Calculated properties

Within r²SCAN+rVV10, Ge2TeSeS5 (Cm, No. 8) is found to have a mixing energy relative to Ge2TeSe6 and Ge2TeS6 in the C2/m structure of 11.29 meV/atom.